Compound & Symmetry & Theory & Elastic stiffness constant C$_{46}$ [GPa] \\
\hline
monoclinic Sr$_{2}$GaGe$_{3}$ & Cm, #8 & r2SCAN meta-GGA & 0.0 \\